Calculated properties

HSE06 gives Rb₂PdPo₂ (space group Immm) a calculated band gap of 0.54 eV.
r2SCAN+rVV10 gives the europium cobalt oxide Eu₂CoO₄ (space group I4/mmm) a density of 8.48 g/cm³, an energy above competing phases of 10 meV/atom, a cohesive energy of 5.71 eV/atom and a states at Fermi level of 1.21 per eV per atom.